DFT results

compound  space group  system  method  result
HgZn3S3Te  P3m1, #156  Se dopant on a S site (next to 3 Hg and 1 Zn), substituted fraction x = 1/12  DFT-HSE06  substitution energy 0.1 eV
TaMoSe4  Pm, #6  -  DFT (LDA)  calculated band gap 0.0 eV